Computed values

Calculations on cubic BAs (F-43m) with revTPSS yield an E_form of 0.0 eV/atom.
With DFT (PBE), we obtain for TaNbO5 (Cmmm) an E_form of -2.7 eV/atom.
Calculations on BiSbSTe2 (R3m, No. 160) with DFT-LDA yield an E_form of -0.2 eV/atom.
Calculations on Pb2RuSnO6 (P4/mmm, No. 123) with DFT (PBE) (remark: doubtful: it includes the strain energy of another functional's geometry) yield an E_form of -1.1 eV/atom.
With DFT (PBEsol), we obtain for Ru4PbSi3 (R3) an E_form of -0.3 eV/atom.
Calculations on Ba2PbZrO6 (P4/mmm) with r2SCAN meta-GGA yield an E_form of -2.8 eV/atom.
With r2SCAN meta-GGA, we obtain for Mg2YCSb (P4/mmm, No. 123) an E_form of -0.6 eV/atom.
Calculations on AuCoSn8 (C222, No. 21) with DFT (PBE) yield an E_form of 0.0 eV/atom.
Calculations on GaInSb2 (C2/m) with PET-OMAD-S (machine-learned potential) yield an E_form of 0.0 eV/atom.
With revPBE, we obtain for Mn4ZnO8 (C2/m, No. 12) an E_form of -1.7 eV/atom.
Calculations on ScYBiAlO6 (R3, No. 146) with DFT (PBE) yield an E_form of -2.7 eV/atom.
With PET-MAD-S 1.6 (machine-learned potential), we obtain for Al2ScIn3N6 (C2) an E_form of -0.7 eV/atom.
With DFT (PBEsol), we obtain for NaBiZr2O6 (R3, No. 146) an E_form of -2.7 eV/atom.
Calculations on Ni5Zn4Sn (P4/mmm) with revTPSS (remark: doubtful: it includes the strain energy of another functional's geometry) yield an E_form of -0.2 eV/atom.
With PET-OMAD-S (machine-learned potential), we obtain for In4NP2Sb (P-4m2, No. 115) an E_form of 0.0 eV/atom.
Calculations on ScPb2VO6 (Amm2, No. 38) with DFT-LDA yield an E_form of -2.5 eV/atom.
With rSCAN, we obtain for Ag6ZnIn (P4/mmm) (remark: doubtful: it includes the strain energy of another functional's geometry) an E_form of 0.0 eV/atom.
Calculations on InNa7O4 (Cmmm) with DFT (PBE) yield an E_form of -1.0 eV/atom.
With DFT (PBEsol), we obtain for BaYSiH (P-6m2, No. 187) an E_form of -0.5 eV/atom.
With DFT (PBEsol), we obtain for HfTi3Si4 (Pmn21) (Pmn21 order with 40% unlike pairs) (remark: doubtful: it includes the strain energy of another functional's geometry) an E_form of -0.8 eV/atom.
Calculations on PNbSe4 (Cmmm) with r2SCAN meta-GGA yield an E_form of -0.2 eV/atom.
Calculations on h-ScN (P63/mmc) with DFT-LDA (remark: doubtful: it includes the strain energy of another functional's geometry) yield an E_form of -2.2 eV/atom. In the lab, ScN (Fm-3m) shows a formation enthalpy of -285 kJ/mol (298 K).
Calculations on Ti2GaC MAX phase with PET-OMAD-S (machine-learned potential) yield an E_form of -0.8 eV/atom.
With r2SCAN+rVV10, we obtain for ZrPdSi2 (Pmn21, No. 31) (remark: doubtful: it includes the strain energy of another functional's geometry) an E_form of -0.7 eV/atom.
Calculations on NiCuSn8 (C222) with DFT (PBEsol) yield an E_form of -0.1 eV/atom.
With PET-OMat-S (machine-learned potential), we obtain for WPt3SSe7 (P3m1, No. 156) (remark: doubtful: it includes the strain energy of another functional's geometry) an E_form of -0.3 eV/atom.
Calculations on Cd7Si (P4/mmm, No. 123) with DFT (PBE) yield an E_form of 0.1 eV/atom.
Calculations on Sr2N (R-3m, No. 166) with WC (remark: doubtful: it includes the strain energy of another functional's geometry) yield an E_form of -0.6 eV/atom.
Calculations on GaAl2BAs4 (Cm, No. 8) with SevenNet-l3i5 (machine-learned potential) yield an E_form of -0.2 eV/atom.
Calculations on Hf3TiN4 (Pm-3m, No. 221) with WC (remark: doubtful: it includes the strain energy of another functional's geometry) yield an E_form of -1.9 eV/atom.
Calculations on Sn7C (Amm2, No. 38) with DFT (PBEsol) yield an E_form of 0.4 eV/atom.
Calculations on SrCaCu2S4 (P4/mmm) with DFT (PBEsol) (remark: doubtful: it includes the strain energy of another functional's geometry) yield an E_form of -1.1 eV/atom.